a-InGaZnO4 (low density, 5.53 g/cc), O atom (bonded to 2 In and 2 Ga; 2.74 Å from the defect) at an O vacancy holding one H (charge -1; as H on metal; the missing O was bonded to 3 In and 1 Ga; nearest metals Zn at 1.4 Å, In at 1.8 Å, In at 2.3 Å, Ga at 3.0 Å and Ga at 3.5 Å) / DFT-r2SCAN (remark: not checked against measurements; a learned potential made the glass; metals trap two of the electrons, and in HSE06 such forms are almost never as stable as charge +1; includes a lasting rearrangement of the glass; without the cell's charged background, about 0.2 eV higher per unit of positive charge; with the core hole its sign may differ) / initial-state O 1s binding-energy shift (relative to its element's mean in the defect-free film): 0.57 eV / initial-state O 1s binding-energy shift (relative to the same atom without the defect): 0.21 eV